Calculations on hexagonal beryllium monoxide [P6₃mc] (wurtzite-type, stretched along [0001] with transverse and shear stresses relaxed to zero) with r²SCAN yield a shortest Be-O distance (among the unstrained crystal's neighbours, at the highest stress) of 1.63 Å and a longest Be-O distance (among the unstrained crystal's neighbours, at the highest stress) of 1.87 Å.